According to r2SCAN meta-GGA, a dilute Bi dopant in B20 iron germanide (remark: it replaces Ge; with a chemical potential of 0.0 eV for the replaced atom) has a solution enthalpy referenced to the pure solute element of 2.23 eV.

At the r2SCAN meta-GGA level, a dilute In solute in D022 TiAl3 (I4/mmm) (remark: it replaces Al; with a chemical potential of -0.31 eV for the replaced atom) shows a solution enthalpy referenced to the pure solute element of 0.42 eV.

According to r2SCAN meta-GGA, a dilute Cu dopant in WRu3 (P-6m2) (remark: it replaces W; with a chemical potential of 0.0 eV for the replaced atom) has a solution enthalpy referenced to the pure solute element of -0.04 eV.

According to r2SCAN meta-GGA, a dilute Ta dopant in Sr11Ga4Sn3 (Fm-3m) (remark: it replaces Sr; with a chemical potential of 0.0 eV for the replaced atom) has a solution enthalpy referenced to the pure solute element of 2.55 eV.

At the r2SCAN meta-GGA level, a dilute Al dopant in HfCrP (Pnma) (remark: it replaces P; with a chemical potential of -2.32 eV for the replaced atom) shows a solution enthalpy referenced to the pure solute element of -0.05 eV.

At the r2SCAN meta-GGA level, a dilute Te dopant in CuAl2-type diiron boride (remark: it replaces Fe; with a chemical potential of -0.19 eV for the replaced atom) shows a solution enthalpy referenced to the pure solute element of 4.50 eV.

At the r2SCAN meta-GGA level, a dilute Sn dopant in B2 cobalt aluminide (Pm-3m) (remark: it replaces Al; with a chemical potential of -1.07 eV for the replaced atom) shows a solution enthalpy referenced to the pure solute element of 1.06 eV.

At the r2SCAN meta-GGA level, a dilute Mn dopant in Ti3O (P-31c) (remark: it replaces Ti; with a chemical potential of -0.14 eV for the replaced atom) shows a solution enthalpy referenced to the pure solute element of 1.00 eV.

According to r2SCAN meta-GGA, a dilute Si solute in Cu3AsS4 (P-43m) (remark: it replaces As; with a chemical potential of -0.7 eV for the replaced atom) has a solution enthalpy referenced to the pure solute element of -2.75 eV.

According to r2SCAN meta-GGA, a dilute Sb dopant in Sc2Ru5GaSi2 (P4/mbm) (remark: it replaces Ga; with a chemical potential of -1.02 eV for the replaced atom) has a solution enthalpy referenced to the pure solute element of -1.21 eV.

At the r2SCAN meta-GGA level, a dilute Mn solute in LaAsS (Pnma) (remark: it replaces La; with a chemical potential of -4.53 eV for the replaced atom) shows a solution enthalpy referenced to the pure solute element of 0.71 eV.

According to r2SCAN meta-GGA, a dilute Mn dopant in Zr6RhTe2 (P-62m) (remark: it replaces Rh; with a chemical potential of -2.0 eV for the replaced atom) has a solution enthalpy referenced to the pure solute element of -0.12 eV.

According to r2SCAN meta-GGA, a dilute Al dopant in bcc calcium (remark: it replaces Ca) has a solution enthalpy referenced to the pure solute element of 0.02 eV, a solution enthalpy at the solid solubility limit of 0.70 eV and a volume change ΔV of -43.3 Å³ per solute atom.

At the r2SCAN meta-GGA level, a dilute Fe solute in Ti2In5 (P4/mbm) (remark: it replaces In; with a chemical potential of -0.24 eV for the replaced atom) shows a solution enthalpy referenced to the pure solute element of 0.50 eV.

At the r2SCAN meta-GGA level, a dilute Ge dopant in La6Pd13Zn4 (Im-3m) (remark: it replaces Pd; with a chemical potential of -0.99 eV for the replaced atom) shows a solution enthalpy referenced to the pure solute element of -1.07 eV.

According to r2SCAN meta-GGA, a dilute Al dopant in Sr3Ir4Ga4 (I-43m) (remark: it replaces Ga; with a chemical potential of -1.1 eV for the replaced atom) has a solution enthalpy referenced to the pure solute element of -1.23 eV.

According to r2SCAN meta-GGA, a dilute Ba dopant in Nb6Zn7 (R-3m) (remark: it replaces Nb; with a chemical potential of -0.09 eV for the replaced atom) has a solution enthalpy referenced to the pure solute element of 3.53 eV.

According to r2SCAN meta-GGA, a dilute Cu dopant in SrIn4 (I4/mmm) (remark: it replaces In; with a chemical potential of -0.09 eV for the replaced atom) has a solution enthalpy referenced to the pure solute element of -0.04 eV.

At the r2SCAN meta-GGA level, dilute B_Si in BaNi2Si (Pmmn) (remark: with a chemical potential of -1.82 eV for the replaced atom) shows a solution enthalpy referenced to the pure solute element of 0.06 eV.

According to r2SCAN+rVV10, a dilute Al dopant in hafnium tritelluride (P2_1/m) (remark: it replaces Hf; with a chemical potential of -2.89 eV for the replaced atom) has a solution enthalpy referenced to the pure solute element of 0.06 eV.

According to r2SCAN+rVV10, a dilute Ga dopant in graphite (carbon) (P6_3/mmc) (remark: it replaces C) has a solution enthalpy referenced to the pure solute element of 6.70 eV, a solution enthalpy at the solid solubility limit of 6.70 eV, a volume change ΔV of 9.2 Å³ per solute atom and an E_bind of the solute with its most strongly bound neighboring vacancy of 8.36 eV.

According to r2SCAN meta-GGA, a dilute Cu dopant in CaNi4Sn2 (I4/mcm) (remark: it replaces Ni; with a chemical potential of -0.07 eV for the replaced atom) has a solution enthalpy referenced to the pure solute element of 0.07 eV.

According to r2SCAN+rVV10, a dilute Mg solute in InBi (P4/nmm) (remark: it replaces In; with a chemical potential of -0.05 eV for the replaced atom) has a solution enthalpy referenced to the pure solute element of -0.13 eV.

At the r2SCAN meta-GGA level, a dilute Ge dopant in ThSi2-type yttrium disilicide (I4_1/amd) (remark: it replaces Si; with a chemical potential of 0.0 eV for the replaced atom) shows a solution enthalpy referenced to the pure solute element of 0.12 eV.

According to r2SCAN meta-GGA, a dilute Ru dopant in MnAl6 (Cmcm) (remark: it replaces Mn; with a chemical potential of -0.93 eV for the replaced atom) has a solution enthalpy referenced to the pure solute element of -2.57 eV.

At the r2SCAN meta-GGA level, a dilute Bi solute in Nb2AlC MAX phase (P63/mmc) (remark: it replaces Al; with a chemical potential of -0.49 eV for the replaced atom) shows a solution enthalpy referenced to the pure solute element of 0.89 eV.

According to r2SCAN meta-GGA, a dilute Si dopant in L12 Cu3Ag (Pm-3m) (remark: it replaces Ag; with a chemical potential of 0.0 eV for the replaced atom) has a solution enthalpy referenced to the pure solute element of -0.46 eV.

According to r2SCAN meta-GGA, a dilute Al solute in tetragonal Mo5Si3 (I4/mcm) (remark: it replaces Si; with a chemical potential of -0.75 eV for the replaced atom) has a solution enthalpy referenced to the pure solute element of -0.23 eV.

According to r2SCAN meta-GGA, a dilute Ga solute in α-MoSi2 (I4/mmm) (remark: it replaces Si; with a chemical potential of -0.55 eV for the replaced atom) has a solution enthalpy referenced to the pure solute element of -0.03 eV.

According to r2SCAN meta-GGA, a dilute P dopant in ordered Sn0.125Ge0.875 (P-43m) (remark: it replaces Sn; with a chemical potential of 0.0 eV for the replaced atom) has a solution enthalpy referenced to the pure solute element of 0.26 eV.

At the r2SCAN meta-GGA level, a dilute As dopant in EuZn2Ge2 (P4/nmm) (remark: it replaces Ge; with a chemical potential of -0.06 eV for the replaced atom) shows a solution enthalpy referenced to the pure solute element of -0.53 eV.

At the r2SCAN meta-GGA level, a dilute Ir dopant in ErCd3 (Cmcm) (remark: it replaces Cd; with a chemical potential of -0.17 eV for the replaced atom) shows a solution enthalpy referenced to the pure solute element of -0.51 eV.